vdW-DF2 predicts that AlLaMgY (P4₂/mmc) has a density of states N(E) averaged over approximately E_F ± 0.4 eV of 0.862 states/eV per atom and a total-energy difference E − E(ordered F4̄3m) of 13.98 meV atom⁻¹. rSCAN gives Au₆InSn (Cmmm) a reflectance R at λ = 589 nm of 74.30 %, a RI at 589 nm of 1.683, a k at 589 nm of 4.359, a RI at 193 nm of 1.180 and a k at 193 nm of 1.763. PBEsol predicts that YNi3Si2 (P6/mmm) has a density of states N(E) averaged over approximately E_F ± 0.2 eV of 0.775 states/eV per atom. r²SCAN+D3(BJ) predicts that CHN₅O₃ (Cc) (remark: doubtful) has a hole conductivity effective mass (directional harmonic mean) of 4.071 mₑ. SevenNet-l3i5 (machine-learned potential) gives ordered Ba₀.₂₅Sr₀.₇₅ZrO₃ (P4̄2m) a formation enthalpy of -3.23 eV per atom. MACE-MPA-0 (machine-learned potential) gives FeMn₃Ni₃Pd (P4mm) (remark: doubtful: it relaxed to a cell whose proportions differ from the given one's by over 8%) a volume of 13.1 Å^3/atom. HSE06 predicts that Mg3Cd2HgSe6 (P3m1) has a volumetric mass density of 4.849 g/cm³, a mean nearest-neighbour (NN) spacing of 2.606 Å, a cell length a of 4.293 Å, a cell parameter along the c axis of 20.86 Å and a mean Hg-site bond distance (CN = 4) of 2.662 Å. HSE06 gives Ga2AlB2As5 (R3m) (R3m order with 20% unlike pairs) a computed band gap of 1.05 eV.